{"formula": "CH3N3O2Se", "sg": "P-1", "case": "+0.8% biaxial strain in the (010) plane", "xc": "r2SCAN+D3(BJ)", "strain energy per atom [meV/atom]": 0.101, "⟨σ_∥⟩ (tension positive) [GPa]": 0.187}
{"formula": "RuPtAgAl", "sg": "F-43m", "xc": "HSEsol", "remark": "doubtful", "average volume per atom [Å^3/atom]": 14.9}